First-principles data

compound & symmetry & theory & result \\
\hline
KCuZrS₃ & Cmcm, #63 & r²SCAN+rVV10 & density 3.80 g/cc; E_hull (compound itself excluded from the hull) -72 meV atom⁻¹; cohesive energy 4.88 eV per atom \\
RhAg₇ & Fm3̄m, #225 & r²SCAN & average volume per atom 17 Å^3/atom \\